Computed values

| Crystal | Case | Theory | Remark | Mean bond length ⟨r⟩ of the stretching bonds [Å] | Cartesian harmonic force constant k coupling the two atoms along their bond [eV/Å²] |
|---|---|---|---|---|---|
| (101) surface of α-cristobalite SiO2 with 4.9 Q³ silanols/nm² | band of the symmetric Hf-O stretch of O bonded to C and Hf (mixed with the O-C stretch of CH3 bonded to O; one mode per cell) at the reacting site after the step O-Hf(OMe)3* + H2O → O-Hf(OH)(OMe)2* + MeOH (earlier: Hf(OMe)4 monomer binds at O-H and loses OMe as MeOH), 1.6 nm² surface cell | r²SCAN+rVV10 | the product may have lower forms | 1.905 | 25.3 |